- low-density a-InGaZnO4 model with ρ = 5.53 g·cm⁻³, Ga atom (bonded to 4 O; 2.60 Å from the defect) at interstitial H (charge -1; as a hydroxyl; nearest metals In at 2.5 Å, Ga at 2.5 Å, Ga at 2.6 Å, Zn at 2.6 Å and In at 3.1 Å): r2SCAN (remark: such values missed their lab check; a learned potential made the glass; metals trap two of the electrons, and in HSE06 such forms are almost never as stable as charge +1; includes a lasting rearrangement of the glass) ⁷¹Ga quadrupolar coupling constant C_Q -15.6 MHz, η_Q 0.74